Calculated properties

Crystal  Space group  System  Method  Remark  Result
hydroxylated monoclinic HfO<sub>2</sub>(-111) surface (2.3 terminal OH/nm², 2.3 bridging OH/nm²)  -  surface O atom (bonded to H and Hf, and to Al of the adsorbate; 0.1 Å above the adsorbate-free surface's top heavy atom) beside the adsorbed product of the step O-AlMeCl* + H2O → O-AlCl(OH)* + CH4 (earlier: AlMe2Cl monomer binds at O-H and loses Me as CH4), adsorption density 0.76 nm⁻²  r2SCAN on r2SCAN+rVV10 geometries  the product may have lower forms  Bader charge of O (ground state) -1.42 e; Bader charge of O (with the core hole, counting its charge) -0.86 e
N_O defect in a-In-Zn-O (In/Zn = 5/1)  -  O site, d(In–O) = 2.04, 2.07, 2.11 Å in the defect-free cell  DD-PBE0  a learned potential made the glass; not checked against measurements, and a related check on crystals missed; a single hole may be bound too weakly; one site in one model; includes a lasting rearrangement of the glass  transition level below conduction band (0/-1) 0.18 eV; transition level above valence band (0/-1) 2.30 eV
in-plane Si diffusion at the Ir(111)/TiN(111) coincidence interface (N-terminated TiN)  -  16:13 coincidence cell, rotation angle 13.9°, TiN strained by 0.8% and 0.8%  r²SCAN  this method missed its lab check; an idealized interface  energy of the substitutional Si above the most stable state of Si there 0.00 eV; energy of the pair of substitutional Si and a vacancy on Ir sites above the most stable state of Si there 0.65 eV; energy of the Si interstitial or interstitialcy above the most stable state of Si there 0.23 eV
amorphous-phase HfSiO<sub>4</sub>  -  reaction Hf-O + CH3OH → Hf-OCH3 + H-O of one molecule with one Hf-O bond, at a typical 2.02 Å bond making Hf–O–Hf angles of 113° and 147°, target Hf bonded to 6 O, leaving O to 3 Hf  r2SCAN+rVV10  barely checked against measurements; a learned potential made the glass; other bonds change too; probably about 0.2 eV too low, to judge by coupled cluster on molecules; the search is unsure in glasses with a metal; includes the molecule's move from another atom, where it may react more easily; the attacked bond doesn't fully break  activation barrier (from the molecule's lowest state beside the bond) 0.79 eV
m-ZrO<sub>2</sub>  -  silicon–germanium defect pair (Si<sub>Zr</sub>–Ge<sub>Zr</sub>), +1 charge state, S = 1/2, symmetry close to C1  HSE06  -  net spin on all the Ge atoms 0.00 electrons; net spin on all the O atoms 1.03 electrons; net spin on all the Si atoms -0.01 electrons; net spin on all the Zr atoms -0.02 electrons
SiC  P63mc  6H polytype, in tension along [10-10], other stresses relaxed  r²SCAN  -  strain energy (at 1% tensile strain) 1.6 meV/atom; strain energy (at 2.5% tensile strain) 9.7 meV/atom; strain energy (at 5% tensile strain) 37.8 meV/atom; strain energy (at 7.5% tensile strain) 82.3 meV/atom; strain energy (at 10% tensile strain) 140.8 meV/atom; strain energy (at 12.5% tensile strain) 210.7 meV/atom
one additional Ar atom incorporated in an amorphous Ti<sub>37</sub>Al<sub>27</sub>C<sub>36</sub> matrix  -  in one cell, at the highest saddle of the easiest endless path, with nearby atoms Ti 2.30, C 2.48, Al 2.56, Ti 2.63 Å away, without zero-point energy  RPBE on rescaled r2SCAN geometries  not checked against measurements; a site's energy may be too low, if the glass itself settled; a saddle's energy may be too low, if the glass itself settled; a most stable site has a host atom moved to another place, and a lower one may have been missed; an unconverged hop may be higher; for H in metallic glasses such barriers are mostly above the measured ones; a learned potential made the glass  activation energy of diffusion 3.01 eV
H at an O vacancy near the interface of SiO<sub>2</sub> with Si-strained Si<sub>0.75</sub>Ge<sub>0.25</sub>(001)  -  distance from interface 1 into the amorphous SiO<sub>2</sub>: 1.8 Å  r²SCAN  one site in one model; its depth differs with its charge; not checked against measurements  binding energy (positive if bound) relative to interstitial H 5.4 Å into the amorphous SiO2 (Fermi level at mid-gap of Si0.75Ge0.25) 1.28 eV; binding energy (positive if bound) relative to interstitial H 5.4 Å into the amorphous SiO2 (Fermi level at the CBM of Si0.75Ge0.25) 1.03 eV
an O vacancy near the interface of amorphous Al2O3 on SnO(001)  -  2.7 Å into the SnO from interface 1, total charge 0, reaction: the O vacancy + H2 → 2 H on its cations  HISS + transition-state theory with a kT/h prefactor  one path at one site in one model; not checked against measurements  log10 of the zero-point-corrected forward rate per second (at 125 °C) -0.5; log10 of the zero-point-corrected forward rate per second (at 400 °C) 5.2; log10 of the zero-point-corrected reverse rate per second (at 125 °C) 1.6; log10 of the zero-point-corrected reverse rate per second (at 400 °C) 6.5
InGaZnO<sub>4</sub> (space group R3m) with 4% Hf substitution on the In sublattice (4.9×10²⁰ cm⁻³)  -  Ga/Zn layer-ordered crystal, charge-neutral dopants repeated periodically, cell at the pristine-host r2SCAN lattice, dopant site 3m, spin-orbit omitted  LAK on r2SCAN geometries  the same calculation in HSE06 missed its lab check; another form is close in energy, and other methods may prefer it  Fermi level above the valence band edge 2.748 eV; rise of the absorption edge 0.772 eV; optical effective mass of the electrons 0.364 m_e; unscreened plasma energy 1.36 eV
gaseous GeHBr3  -  name: tribromogermane  binary-encounter-Bethe (BEB) theory on Hartree-Fock orbitals with an ωB97M-V threshold  this method missed its lab check  peak total electron-impact ionization cross section 14.7 Å²
the reaction CCCH(O)O* → CCCHO* + O* on Ir(100)  -  -  RPBE//rev-vdW-DF2  not checked against measurements  reaction energy (each species adsorbed separately) -0.85 eV
clean InP(110)  -  F atom (in F5W; bonded to W; F-W 1.88 Å) of the adsorbed product of the step WF6 → WF5* + F*, adsorption density 0.68 nm⁻²  HSE06 ΔSCF on r2SCAN+rVV10 geometries  its lab check passed, but had no case like this; the product may have lower forms; less sure, as electrons probably drifted into a level that the hole pulls down  core-level F 1s binding energy (from the vacuum level of the adsorbate-free surface, calibrated to one measured line) 689.28 eV
near-interfacial V_O defect with one S atom added, a-Al<sub>2</sub>O<sub>3</sub> on a-In<sub>3</sub>GaZn<sub>2</sub>O<sub>8</sub>  -  distance from interface 1 into the amorphous In<sub>3</sub>GaZn<sub>2</sub>O<sub>8</sub>: 0.4 Å  HSE06  one site in one model; the passivant doesn't stay bonded at the defect; its depth differs with its charge  net spin moment (charge state +6) 0.00 μB; length of the S atom's shortest bond, to O (charge state +6) 1.506 Å; intrinsic atomic orbital (IAO) charge of the S atom (charge state +6) 1.68 e
HI* dissociation into H* and I* on O-precovered, Si-terminated tetragonal MoSi<sub>2</sub>(112) (14.5 O/nm²)  -  surface cell area 1.24 nm²  optB88-vdW//rev-vdW-DF2  the same calculation in rev-vdW-DF2 missed its lab check on clean surfaces' barriers; the surface itself rearranges; the layer rearranges into a lower form than its reference; the layer has a lower arrangement that the search missed; may include a further rebuilding of the surface  reverse activation barrier from the separately adsorbed products 2.55 eV
AlAs  -  germanium on the aluminum site (Ge<sub>Al</sub>), net spin moment: 0 μB for charge +1, 1 μB for charge 0  HSE06 + one-dimensional multiphonon theory  from an extrapolated curve; other routes probably dominate; such values missed their lab check badly, and real capture can be far faster  direct multiphonon capture cross-section at 300 K (electron capture at charge +1) 5.9e-19 cm²; direct multiphonon capture cross-section at 150 K (electron capture at charge +1) 1.4e-18 cm²; direct multiphonon capture cross-section at 450 K (electron capture at charge +1) 3.4e-19 cm²; direct multiphonon capture coefficient at 300 K (electron capture at charge +1) 1.2e-11 cm³/s; activation energy of the capture cross-section near 300 K (electron capture at charge +1) -0.03 eV
a bilayer of HfSSe (Se-Hf-S from the bottom) on HfSe2 in AbC CbA stacking  -  sites lettered from the bottom, anions in capitals, strained to a common lattice  optB86b-vdW  not checked against measurements; sensitive to the choice of valence shells  energy relative to AbC AcB stacking 69.71 meV per unit cell; interlayer spacing between the facing atomic planes 3.634 Å
β-Si<sub>3</sub>N<sub>4</sub>(0001) with surface densities of 6.0 nm⁻² for OH and 6.0 nm⁻² for NH  -  ordered monolayer of the silanetriol C11H27NO3Si (O-H* + R-Si(OH)3 → O-Si(OH)2R* + H2O, R = 11-aminoundecyl)  r2SCAN+rVV10 on rev-vdW-DF2 geometries  not checked against measurements; the silanes aren't cross-linked; the uncoated surface has a lower, rebuilt form; a small difference, which magnifies errors  reaction energy per added molecule (on going from 2.00 to 4.00 per nm², negative if favourable) -1.2 eV
initially unpassivated rhodium (111) surface with iodine adsorbed to an areal density of 12.1 atoms/nm²  -  0.75 nm² surface cell  r2SCAN+rVV10  a rebuilt layer, which a real surface needn't reach; r2SCAN+rVV10's magnetism here may be an artefact  mean Bader charge (added I bonded to 1 Rh) -0.23 e; mean I-Rh bond length (added I bonded to 1 Rh) 2.647 Å
Si<sub>2</sub>CN<sub>4</sub>  Aea2  tin on the silicon site (Sn<sub>Si</sub>)  r2SCAN with HSE06 band edges  a further charge may be stable  highest stable charge 0.00 e; lowest stable charge -2 e
ordered In<sub>0.5</sub>Ga<sub>0.5</sub>As  -  In PKA, [1 0.68 -0.52] kick in CuAu-ordered zinc blende, 144-atom cell, T = 0 K, struck atom bonded to 4 As, 62° from the nearest bond, line passing 1.3 Å from the As atom 4.7 Å ahead  r2SCAN molecular dynamics  -  farthest excursion of the struck atom (after a recoil of 6.91 eV) 2.78 Å; farthest excursion of the struck atom (after a recoil of 8.29 eV) 3.13 Å; farthest excursion of the struck atom (after a recoil of 9.95 eV) 3.77 Å; farthest excursion of the struck atom (after a recoil of 10.9 eV) 5.25 Å; farthest excursion of the struck atom (after a recoil of 11.9 eV) 5.30 Å
TiO<sub>2</sub>/SnO<sub>2</sub> superlattice (rutile phase, (101) stacking)  -  3/1 periodicity in cation planes, stress-free cell of Pc symmetry, with a, b and c following the ideal rutile axes  PBEsol on r2SCAN+rVV10 geometries  not checked against measurements; the rutile cell can't hold a distortion that may lower it  mean Born effective charge of O along a -2.73 e; mean Born effective charge of O along b -2.75 e; mean Born effective charge of O along c -3.25 e
formation of MoO(OH)Br<sub>2</sub>F from MoO<sub>2</sub>Br<sub>2</sub> and HF via gas-phase addition  -  -  ωB97X-D3(BJ)  -  H-F distance (broken bond, in the product) 4.17 Å; H-F Mayer bond order (broken bond, in the product) 0.00; Mo-F distance (new bond in the product) 1.85 Å; Mo-F Mayer bond order (new bond in the product) 0.90; H-O distance (new bond in the product) 0.97 Å; H-O Mayer bond order (new bond in the product) 0.93
Mo<sub>2</sub>C  Pbcn  vacancy-mediated migration of titanium, on the Mo site, paired with a V_Mo, axes a < c < b  RPBE on r2SCAN geometries  not checked against measurements; activation energies built on it missed their lab check  migration barrier (along [100]) 2.60 eV; upper bound on the migration barrier (within the (010) plane) 2.68 eV; upper bound on the migration barrier (in all three dimensions) 2.76 eV; top of the highest hop in which the guest moves (above the lowest guest-vacancy pair) 2.57 eV